DFT results

Within r2SCAN+rVV10, the reaction Mo(PhEt)2 → Mo(PhEt)* + PhEt (Mo(PhEt)2 = bis(ethylbenzene)molybdenum) on OH-terminated 4H-SiC(0001) (one OH per surface Si atom) (0.98 nm² periodic slab model) (remark: this method missed its lab check on barriers; a lower path may exist; crowded by its periodic images; on the hexagonally stacked one of this polytype's two terraces; the path was followed in a higher electronic state; the saddle covers only part of the step; the saddle may be that of another motion) is found to have a transition-state energy relative to the separated reactants of 1.41 eV.